First-principles data

With DFT (r2SCAN), we obtain for the cubic TaW (100) surface in Fd-3m (outermost layer TaW, subsurface TaW) a mean in-plane tensile surface stress of 1.2 N/m.
With r2SCAN+rVV10, we obtain for the orthorhombic BaZnS$_{2}$ (001) surface in Pnma (outermost layer S, subsurface Ba) a mean in-plane tensile surface stress of 0.0 N/m.
Calculations on the monoclinic K$_{3}$CeP$_{2}$S$_{8}$ (010) surface in P2$_{1}$/c (outermost layer K, subsurface K and S) with r2SCAN+rVV10 yield a mean in-plane tensile surface stress of 0.2 N/m.
With DFT (r2SCAN), we obtain for the (10-1) surface of AgBi3O6 in P2/m (ending in half a plane of Bi over 2 O) a mean in-plane tensile surface stress of 0.2 N/m.
With DFT (r2SCAN), we obtain for the orthorhombic NiCu$_{3}$ (001) surface in Pmmm (outermost layer half a plane of Cu, subsurface Cu and Ni) a mean in-plane tensile surface stress of 1.8 N/m.
Calculations on the Cs$_{2}$AgSbCl$_{6}$ double perovskite (111) surface in Fm-3m (outermost layer half a plane of Ag, subsurface CsCl$_{3}$) with r2SCAN+rVV10 yield a mean in-plane tensile surface stress of 0.1 N/m.
With DFT (r2SCAN), we obtain for the (101) surface of YFe2B2 in I4/mmm (ending in B over Fe) a mean in-plane tensile surface stress of 0.5 N/m.
Calculations on the tetragonal SrRh$_{2}$Ge$_{2}$ (001) surface in I4/mmm (outermost layer half a plane of Sr, subsurface Ge) with DFT (r2SCAN) yield a mean in-plane tensile surface stress of 0.8 N/m.
Calculations on the monoclinic AgP$_{2}$ (10-1) surface in P2$_{1}$/c (outermost layer Ag, subsurface P) with DFT (r2SCAN) yield a mean in-plane tensile surface stress of 1.3 N/m.
Calculations on the hexagonal IrSb (10-10) surface in P6$_{3}$/mmc (outermost layer Sb, subsurface 2 Ir) with DFT (r2SCAN) yield a mean in-plane tensile surface stress of 0.2 N/m.
With DFT (r2SCAN), we obtain for the (201) surface of Nd2Ni2In in P4/mbm (ending in Ni over Nd) a mean in-plane tensile surface stress of 1.0 N/m.
With r2SCAN+rVV10, we obtain for the tetragonal Ba$_{4}$HfAs$_{4}$ (100) surface in P4$_{2}$/nmc (outermost layer Ba (out of BaAs), subsurface As (out of BaAs) and Ba$_{2}$HfAs$_{2}$) a mean in-plane tensile surface stress of 0.2 N/m.
With DFT (r2SCAN), we obtain for the tetragonal Ca$_{3}$BN$_{3}$ (110) surface in P4/mmm (outermost layer Ca$_{3}$BN$_{3}$, subsurface Ca$_{3}$BN$_{3}$) a mean in-plane tensile surface stress of 1.6 N/m.
Calculations on the orthorhombic ordered HgTe$_{0.75}$Se$_{0.25}$ (110) surface in Pmn2$_{1}$ (outermost layer HgTe, subsurface HgTe and HgTe) with r2SCAN+rVV10 yield a mean in-plane tensile surface stress of 0.4 N/m.
With DFT (r2SCAN), we obtain for the wolframite InNbO$_{4}$ (010) surface (outermost layer 2 O, subsurface In) a mean in-plane tensile surface stress of 1.5 N/m.
Calculations on the orthorhombic SrMg$_{4}$Ga$_{2}$ (001) surface in Cmmm (outermost layer half a plane of SrMg$_{2}$, subsurface Mg$_{2}$Ga$_{2}$) with DFT (r2SCAN) yield a mean in-plane tensile surface stress of -0.1 N/m.
Calculations on RuNiCa2O6 (3 1 -1) in C2/m (terminated by half a plane of O, with half a plane of O and O beneath) with DFT (r2SCAN) yield a mean in-plane tensile surface stress of -0.6 N/m.
Calculations on the orthorhombic Ga$_{2}$S$_{3}$ (110) surface in Imm2 (outermost layer S, subsurface Ga) with DFT (r2SCAN) yield a mean in-plane tensile surface stress of -0.2 N/m.
With DFT (r2SCAN), we obtain for the (111) surface of RhGa3 in Cmcm (ending in Ga over Ga and Ga) a mean in-plane tensile surface stress of 1.0 N/m.
Calculations on the monoclinic Sr$_{6}$Zn$_{2}$N (001) surface in P2$_{1}$/c (outermost layer half a plane of Zn, subsurface Sr) with DFT (r2SCAN) yield a mean in-plane tensile surface stress of 0.7 N/m.
With DFT (r2SCAN), we obtain for the (100) surface of LaCuMgS3 in P21/m (ending in S over Mg) a mean in-plane tensile surface stress of -0.1 N/m.
With DFT (r2SCAN), we obtain for the hexagonal Na$_{3}$As (10-10) surface in P6$_{3}$/mmc (outermost layer half a plane of Na, subsurface Na$_{2}$As) a mean in-plane tensile surface stress of 0.6 N/m.
Calculations on the (001) surface of Hf3C2N in Immm (ending in half a plane of HfN over HfC) with DFT (r2SCAN) yield a mean in-plane tensile surface stress of 0.8 N/m.
Calculations on the monoclinic Ag$_{2}$SiTe$_{3}$ (001) surface in P2$_{1}$/c (outermost layer Ag, subsurface Te) with r2SCAN+rVV10 yield a mean in-plane tensile surface stress of 0.0 N/m.